Computed values

DFT-PBEsol gives a Fe_{Cu}^{0} center in FeCuCl3Br [P1, triclinic] (24-atom cell, from the pure elements) an energy of formation of 0.4 eV.
vdW-DF3-opt2 predicts that a (100)-oriented surface of Zn2ZrSb [I-4m2, tetragonal] (7.9 Å film) (remark: doubtful: it includes the strain energy of another functional's geometry) has an E_surf of 1.3 J/m^2.